Simulation summary

We ran r²SCAN+rVV10 on the band of the rock of CH3 bonded to N (mixed with the bend of OH bonded to Si; antisymmetric N-C stretch of CH3 bonded to N; the 3rd highest in wavenumber of 3 such; one mode per cell) at the reacting site after the step O-H* + Mo(NMe2)4 → O-Mo(NMe2)3* + HNMe2 on α-cristobalite SiO2(101) slab bearing 4.9 single silanols (≡Si-OH) per square nanometer of surface (cell area 1.6 nm²) (remark: such values missed their lab check in r2SCAN+rVV10; the product may have lower forms) and found that its harmonic wavenumber is 1026 cm-1.